Calculated properties

compound & system & method & remark & core-level In 3d binding-energy shift (relative to its element's mean in the defect-free film) [eV] \\
\hline
a-InGaZnO4 & In atom (with a share of the trapped electrons; neighbours O at 2.04, 2.19 and 2.22 Å; nearest metal Ga at 2.63 Å; 2.53 Å from the defect) at an O vacancy holding one H (charge -1; as H on metal; the missing O was bonded to 1 In and 3 Ga; nearest metals Ga at 2.0 Å, Ga at 2.2 Å, Ga at 2.5 Å, In at 2.5 Å and In at 2.9 Å) & LAK ΔSCF on r²SCAN geometries & not checked against measurements; a learned potential made the glass; metals trap two of the electrons, and in HSE06 such forms are almost never as stable as charge +1; without the cell's charged background, about 0.2 eV higher per unit of positive charge & 0.13 \\